Computed values

| compound | symmetry | method | formation energy per atom [eV atom⁻¹] |
|---|---|---|---|
| Lu6Nb6C11 | C2/m | r2SCAN | -0.53 |